Simulation summary

Compound & Symmetry & Case & Method & Hole mobility from full matrix elements [cm²/(V s)] \\
\hline
3C-silicon carbide & F-43m, #216 & carriers: holes & full matrix elements in PBEsol, on HSE06's bands & 180 \\